Task: estimate the r²SCAN+rVV10 result for Ag₂Cd₅In₄Se₁₂ (No. 4).
Answer: conduction-band effective mass 0.14 m_0

Q: What does r²SCAN+D4 give for LuHgSeI (Cmcm)?
A: The conduction-band effective mass is 0.72 m_0.

Q: What does r²SCAN+rVV10 give for Rb₂SnI₂Br₄ (No. 87)?
A: The conduction-band effective mass is 0.43 m_0.

Task: estimate the r²SCAN result for Cd₃ZrSe₂Cl₆ (No. 3).
Answer: conduction-band effective mass 0.41 m_0

Q: What does r²SCAN+rVV10 give for KMn₄As₃ (No. 166)?
A: The conduction-band effective mass is 4.84 m_0.

Task: estimate the r²SCAN result for NaTiON (Pbcm).
Answer: conduction-band effective mass 0.27 m_0

Q: What does r²SCAN give for SrMgSnS₄ (No. 82)?
A: The conduction-band effective mass is 0.59 m_0.

Task: estimate the r²SCAN result for Rb₂BiF₅ (No. 99).
Answer: conduction-band effective mass 0.78 m_0

Task: estimate the r²SCAN+rVV10 result for Tl₂HfBr₆ (No. 225).
Answer: conduction-band effective mass 1.61 m_0

Q: What does r²SCAN give for Tl₃TaS₄ (No. 217)?
A: The conduction-band effective mass is 1.22 m_0.

Task: estimate the r²SCAN result for InAsO₄ (No. 82).
Answer: conduction-band effective mass 0.52 m_0

Q: What does r²SCAN give for Rb3AuSn4 (Pmmn)?
A: The conduction-band effective mass is 0.47 m_0.